Simulation summary

orthorhombic Rb(H₂)(SeH) (No. 26) by r2SCAN+rVV10 → in-plane conduction-band effective mass 1.2 m_e, electron DOS mass mde 1.6 m_e, effective density of states in the conduction band at 300 K 5e+19 cm⁻³, energy of the next conduction band above the lowest one 0.20 eV, mh* 1.3 m_e, in-plane hole mass 0.87 m_e
TlMgAsO4·6H2O (Pmn21) by r2SCAN+rVV10 → in-plane conduction-band effective mass 1.2 m_e, electron DOS mass mde 1.7 m_e, effective density of states in the conduction band at 300 K 5.4e+19 cm⁻³, energy of the next conduction band above the lowest one 0.22 eV, mh* 9.5 m_e, in-plane hole mass 7.1 m_e
triclinic CmCl₅ (No. 2) by r2SCAN+rVV10 → in-plane conduction-band effective mass 7.5 m_e, electron DOS mass mde 9.5 m_e, effective density of states in the conduction band at 300 K 7.4e+20 cm⁻³, gap to the next-higher conduction band in the same spin channel 0.00 eV, mh* 5.7 m_e, in-plane hole mass 4.6 m_e
monoclinic C₆H₁₀CdN₄O₈S₂ (No. 14) by r2SCAN+rVV10 → in-plane conduction-band effective mass 2.8 m_e, electron DOS mass mde 3.1 m_e, effective density of states in the conduction band at 300 K 1.3e+20 cm⁻³, energy of the next conduction band above the lowest one 0.00 eV, mh* 4.8 m_e, in-plane hole mass 3.5 m_e